First-principles data

Within DFT (LDA), a neutral As vacancy (site 4 of 4) in In5AlAs4Sb2 [P1] (24-atom simulation cell) is found to have a theoretical E_gap (HOMO-LUMO) of 0.000 eV.
A Bi substitutional on Te (next to 2 Cd and 2 Hg) in Cd5Hg3Se6Te2 [P1] (substitution level 1/4) was studied in DFT-PBEsol, where its theoretical E_gap (HOMO-LUMO) equals 0.000 eV.
Within DFT (LDA), a Sb substitutional on S (next to 1 In, 2 Mg and 1 Sc) in MgScInS4 [Imma] (substitution level 1/16) is found to have a theoretical E_gap (HOMO-LUMO) of 0.000 eV.
SnGe2Si5 [Pm] was studied in optB86b-vdW, where its theoretical E_gap (HOMO-LUMO) equals 0.058 eV.
A neutral Zn vacancy in ZnPVO5 [C2/c] (32-atom cell) was studied in HISS, where its theoretical E_gap (HOMO-LUMO) equals 1.139 eV, its total spin magnetic moment of the cell equals 6 μ_B and its largest on-site spin moment equals 1.317 μ_B.
Within mBEEF, Cs2AgCl [Cmcm] is found to have a theoretical E_gap (HOMO-LUMO) of 0.000 eV.
Within DFT (LDA), Sr2RuAlO6 [Fm-3m] (remark: not the ground state; doubtful: the moment doesn't fit the electron count, so bands are partly filled on this k-mesh) is found to have a theoretical E_gap (HOMO-LUMO) of 0.000 eV.
Within DFT-HSE06, a neutral Si interstitial in SnGe10Si [Cm] (36-atom cell) is found to have a theoretical E_gap (HOMO-LUMO) of 0.000 eV.
A Mg substitutional on Tl in Tl2Pd3Se4 [Fmmm] (substitution level 1/8) was studied in DFT-PBEsol, where its theoretical E_gap (HOMO-LUMO) equals 0.000 eV.
A Mn substitutional on Ge in orthorhombic magnesium germanium nitride (substitution level 1/8) was studied in DFT-PBEsol, where its theoretical E_gap (HOMO-LUMO) equals 0.312 eV.
Within DFT-PBEsol, Pb7S5Se2 [P-1] is found to have a theoretical E_gap (HOMO-LUMO) of 0.185 eV.
Within B3LYP, RuGaF6 [R-3] is found to have a theoretical E_gap (HOMO-LUMO) of 2.865 eV and a largest on-site spin moment of 0.740 μ_B.
Within SCAN+rVV10, In7GaAs7Sb [Cm] is found to have a theoretical E_gap (HOMO-LUMO) of 0.020 eV.
A Zn substitutional on Cu in CuSnSb [F-43m] (substitution level 1/8) was studied in WC, where its theoretical E_gap (HOMO-LUMO) equals 0.000 eV.
In7As2Sb5 [P1] was studied in HSE12s (remark: doubtful: the step to a band edge, which was taken from another method's bands, may not hold here), where its theoretical E_gap (HOMO-LUMO) equals 0.145 eV.
A Pb substitutional on In (site 1 of 2) in ZnIn2MnO6 [R3] (substitution level 1/8) was studied in DD-r2SCANH, where its theoretical E_gap (HOMO-LUMO) equals 1.404 eV, its total spin magnetic moment of the cell equals 11 μ_B and its largest on-site spin moment equals 2.787 μ_B.
An Y substitutional on La in La2PbI2 [P-3m1] (substitution level 1/14) was studied in rVV10, where its theoretical E_gap (HOMO-LUMO) equals 0.148 eV.
Within DFT-HSE06, neutral H in an interstitial position in TaNb5P6 [C2] (36-atom simulation cell) is found to have a theoretical E_gap (HOMO-LUMO) of 0.000 eV.
NiC4N2H8O4 [C2/m] was studied in rVV10, where its theoretical E_gap (HOMO-LUMO) equals 0.934 eV.
A neutral Ge vacancy (site 6 of 9) in Ge9Si7 [Pmm2] (32-atom simulation cell) was studied in DFT-HSE06, where its theoretical E_gap (HOMO-LUMO) equals 0.000 eV.
Within DFT-HSE06, Si substituting for Ga (next to 1 P and 3 Sb) in Ga8P3As2Sb3 [P3m1] (1 in 24) is found to have a theoretical E_gap (HOMO-LUMO) of 0.000 eV.
Cd5HgSbSe5 [R3] (near pair) was studied in DFT-r2SCAN, where its theoretical E_gap (HOMO-LUMO) equals 0.000 eV.
Within DFT-HSE06, a neutral Ge vacancy (site 3 of 10) in SnGe5 [P3m1] (48-atom simulation cell) (remark: doubtful: the moment doesn't fit the electron count, so bands are partly filled on this k-mesh) is found to have a theoretical E_gap (HOMO-LUMO) of 0.000 eV, a total spin magnetic moment of the cell of 1.5 μ_B and a largest on-site spin moment of 0.219 μ_B.
Si substituting for In (site 2 of 3) in Ag3CuIn4Te8 [P-4] (1 in 8) was studied in DFT (LDA), where its theoretical E_gap (HOMO-LUMO) equals 0.000 eV.
Cl substituting for Se (site 2 of 5) in Cd2Hg8S5Se5 [P1] (1 in 10) was studied in DFT-r2SCAN, where its theoretical E_gap (HOMO-LUMO) equals 0.000 eV.
A neutral Po vacancy in NaLiPo [P4/nmm] (24-atom cell) was studied in WC, where its theoretical E_gap (HOMO-LUMO) equals 0.223 eV.
Cd4ZnO5 [R3m] was studied in r2SCAN+rVV10, where its theoretical E_gap (HOMO-LUMO) equals 0.075 eV.
Within DFT-HSE06, a neutral Hg vacancy (site 1 of 2) in Cd5Hg2Te7 [Cm] (42-atom simulation cell) is found to have a theoretical E_gap (HOMO-LUMO) of 0.000 eV.
A P substitutional on Se (site 3 of 3) in Pb4SnS2Se3 [R3m] (substitution level 1/12) was studied in DFT (LDA), where its theoretical E_gap (HOMO-LUMO) equals 0.000 eV.
Within DFT-r2SCAN, a neutral H interstitial in Ba2GeNAs [P21/m] (40-atom cell) is found to have a theoretical E_gap (HOMO-LUMO) of 0.000 eV.
Ga5Al2P3Sb4 [Cm] was studied in DFT-HSE06, where its theoretical E_gap (HOMO-LUMO) equals 0.194 eV.
Within WC, BaCoS2O8 [R-3] is found to have a theoretical E_gap (HOMO-LUMO) of 0.565 eV.